Computed values

Formula & Functional & Remark & E_seg relative to the most stable bulk Mo site (negative = bound) [eV] \\
\hline
F diffusion along the Σ17 (530)[001] symmetric tilt grain boundary in bcc Mo & GGA-PBEsol & the same calculation in r2SCAN missed its lab check & -2.21 \\